First-principles data

With LDA, we obtain for a (001) film of HfNb6Mo2 (about 9 Å thick (on the ordered crystal's own axes), with Ta for the outermost Nb) a calculated band gap of 0.00 eV. With HISS, we obtain for Co₃Al(1 1 0) surface (Fm-3m) (7.9 Å slab) a calculated band gap of 0.00 eV. Calculations on Sc₆Ge₂PTe₃(0 1 0) surface (C2/m) (17.7 Å slab) with HISS yield a calculated band gap of 0.00 eV. With PBEsol, we obtain for SrCaNi3 (P3m1) a calculated band gap of 0.00 eV. With HSE06, we obtain for Pd₄Au₃Sn (I4/mmm) a calculated band gap of 0.00 eV. Calculations on a 2D sheet of NbS₂Br₂ (C2/m) (number of layers: 3) with MVS yield a calculated band gap of 1.81 eV. Calculations on L12 Pd₃Cu(3 1 1) surface (11.5 Å slab) with HSE06 yield a calculated band gap of 0.00 eV. Calculations on the (010) surface of Cs6AlSb3 (P21/m) (9.7 Å film) with HSE12s yield a calculated band gap of 0.42 eV.